Simulation summary

K2CoV2O7 (P-421m) by r2SCAN+U -> O vacancy formation energy E_vac at the surface 5.06 eV
perovskite TbVO₃ (#62) by r2SCAN+U -> O vacancy formation energy E_vac at the surface 5.14 eV
SrZrGeO₅ (#15) by r2SCAN -> O vacancy formation energy E_vac at the surface 3.18 eV
Mn₂Sn₃O₈ (#12), element: O, face: (0 1 0) by r2SCAN+U -> O vacancy formation energy E_vac at the surface 1.43 eV